Eu2HfO5 (Imm2, No. 44) by PBEsol => energy to lift an f electron into the empty bands, in the Hubbard-I limit 7.9 eV